## amorphous In-Ga-Zn oxide (In:Ga:Zn = 2:3:1), O atom (bonded to 2 In, 1 Ga and 1 Zn; 3.90 Å from the defect) at interstitial H (charge -1; as a hydroxyl; nearest metals In at 2.6 Å, Ga at 2.8 Å, In at 2.9 Å, Ga at 3.0 Å and In at 3.1 Å)
LAK on r²SCAN geometries results
remark: such values missed their lab check; a learned potential made the glass; metals trap two of the electrons, and in HSE06 such forms are almost never as stable as charge +1; includes a lasting rearrangement of the glass
¹⁷O quadrupole coupling C_Q (eQV_zz/h): -2.97 MHz

## amorphous gallium-zinc oxide (2:1 Ga:Zn), O atom (bonded to 2 Ga and 1 Zn at 1.84 to 1.95 Å), defect-free, quenched sample 8
LAK on r²SCAN geometries results
remark: such values missed their lab check; a learned potential made the glass
¹⁷O quadrupole coupling C_Q (eQV_zz/h): 4.84 MHz